DFT results

According to HISS, a K-for-Ga substitution in monoclinic gallium(III) oxide (Ga site type: 6 × O at mean 2.00 Å, spin polarization 1 μB at q = -1 and 0 μB at q = -2) (remark: one charge is never the lowest (negative U); such values missed their lab check) has a reorganization energy in charge state -1, from the optimized geometry of charge state -2 of 1.30 eV, a Huang–Rhys S of the final charge state -1 after a vertical transition at the geometry of charge state -2 of 34, an effective harmonic phonon energy of the q = -1 potential energy curve in the -1/-2 configuration coordinate diagram of 33 meV, a reorganization energy in charge state -2, from the optimized geometry of charge state -1 of 1.42 eV, a Huang–Rhys S of the final charge state -2 after a vertical transition at the geometry of charge state -1 of 31 and an effective harmonic phonon energy of the q = -2 potential energy curve in the -1/-2 configuration coordinate diagram of 41 meV.
According to r²SCAN, an O atom (bonded to 2 In and 2 Ga at 1.87 to 2.21 Å) in amorphous In-Ga-Zn-O (In:Ga:Zn = 1:4:1) (sample 7, generated by quenching, no defect introduced) (remark: such values missed their lab check; a learned potential made the glass) has a NQCC C_Q for ¹⁷O of -2.86 MHz and a quadrupolar asymmetry parameter ηQ of 0.53.
At the r²SCAN level, interstitial H (charge +1) in amorphous In-Ga-Zn-O (In:Ga:Zn = 4:1:1) (remark: not checked against measurements; a learned potential made the glass; with the core hole its sign may differ; some sites aren't minima in HSE06; some sites include a lasting rearrangement of the glass) shows a 1σ of ΔEB(O 1s, initial state) over 30 sites, each averaged over O within 4 Å of the defect except hydroxyl O, referenced to those atoms without the defect of 0.08 eV.
At the HSE06 level, N on O's site next to Zn on Sn's site in rutile SnO2 (P42/mnm) (charge +2, spin 1/2, about C1 symmetry, nucleus: Zn with 3 O at 1.86 to 1.91 Å and 1 N at 2.17 Å, part of the defect, 2.17 Å from the atom with the most spin) shows a ⁶⁷Zn quadrupolar coupling constant CQ of 39.0 MHz, an electric field gradient asymmetry parameter of 0.08, a spin density integrated over the atom's Voronoi cell of 0.031 electrons, a s-orbital spin population in the atom's PAW sphere of 0.001 electrons, a p-projected spin magnetization within the atom's PAW sphere of 0.013 electrons and an atomic d spin population ρd (PAW sphere) of 0.018 electrons.
At the r2SCAN+rVV10 level, a CuInP2S6-type monolayer of CuGaP2S6 in its polar form (the polar form is taken with its dipole pointing up, in an applied vertical field D/ε0, positive upward, atoms held fixed, steps are vacuum above minus below, without the applied field's own drop) (remark: not checked against measurements) shows an electrostatic potential difference at -2 V/nm (above minus below, excluding the applied field's own drop) of -534.8 mV, an electrostatic potential difference at -1 V/nm (above minus below, excluding the applied field's own drop) of -31.2 mV, an electrostatic potential difference at -0.4 V/nm (above minus below, excluding the applied field's own drop) of 270.9 mV, an electrostatic potential difference at 0 V/nm (above minus below, excluding the applied field's own drop) of 472.3 mV, an electrostatic potential difference at 0.4 V/nm (above minus below, excluding the applied field's own drop) of 673.6 mV and an electrostatic potential difference at 1 V/nm (above minus below, excluding the applied field's own drop) of 975.6 mV.
According to r2SCAN on rescaled RPBE geometries, interstitial He in Co (P63/mmc) (ferromagnetic, most stable site, He taken from He gas) (remark: not checked against measurements; this functional tends to overestimate metals' moments) has an E_sol (no ZPE) of 4.62 eV and a heat of solution with the ZPE correction calculated in RPBE of 4.71 eV.
At the r²SCAN level, a Zn atom (bonded to 4 O; 3.20 Å from the defect) at an O vacancy with one H 2.6 Å away (charge -1; as H on metal; the missing O was bonded to 1 Ga and 2 Zn; the metals nearest to the vacant site are Zn at 1.4 Å, Zn at 1.5 Å, Zn at 1.8 Å, Ga at 2.5 Å and Zn at 2.9 Å) in a-Ga-Zn-O (cation ratio Ga:Zn = 1:5) (remark: such values missed their lab check; a learned potential made the glass; it may ionize in a larger cell; metals trap two of the electrons, and in HSE06 such forms are almost never as stable as charge +1) shows an electric quadrupole interaction constant C_Q(⁶⁷Zn) of 9.7 MHz and a quadrupolar asymmetry parameter ηQ of 0.26.
At the r2SCAN+rVV10//rev-vdW-DF2 level, dissociation of adsorbed Ru(dmpd)2 into adsorbed Ru(CH₃C(CH)CHC(CH₂)CH₃)(dmpd) and adsorbed H on Ru(101̄5) carrying 5.9 preadsorbed CO per nm² (1.69 nm² cell, dmpd: 2,4-dimethylpentadienyl) (remark: the same calculation in rev-vdW-DF2 missed its lab check on clean surfaces' barriers; any barrier to entering the layer is left out; the top lies below the separated reactants or products) shows a transition-state energy relative to the gas-phase reactant of -4.16 eV.
At the HSE06 level, a Bi-for-Y substitution in Y₃Al₅O₁₂ garnet shows a PL band width W(300 K) for electron capture by the +1 state of 0.66 eV.
At the r2SCAN-D4//ωB97X-D3(BJ) level, the metathesis reaction BBr₃ + SiCl₄ → BBr₂Cl + SiBrCl₃ in the gas phase (remark: not checked against measurements) shows an enthalpic barrier at 298 K from infinitely separated reactants along the singlet reaction path of 133.1 kJ mol⁻¹.
According to RPBE//r2SCAN+rVV10, the reaction OH(surface) + 1/2 Cl2(g) → Cl(surface) + 1/2 O2(g) + 1/2 H2(g) on OH-covered Si(111), one OH per surface Si, after OH→Cl exchange of 5.2 groups per nm² (A = 1.15 nm² per surface cell) (remark: r2SCAN+rVV10 missed its lab check on metals) has an integral reaction energy at this coverage, averaged from zero coverage of 1.35 eV.
According to PBEsol ΔSCF on r2SCAN+rVV10 geometries, a C atom (bonded to 3 H and N; C-N 1.49 Å) of intact adsorbed Hf(NEtMe)4 on amorphous SiO₂ surface with F at an areal density of 4.1 atoms/nm² (surface coverage 0.69 nm⁻²) (remark: its lab check passed, but had no case like this; one small patch, and a learned potential made the glass; the surface is metastable, as it has a lower form) has an EB(C 1s) (adsorbate-free surface E_vac = 0, calibrated to one experimental line) of 291.45 eV.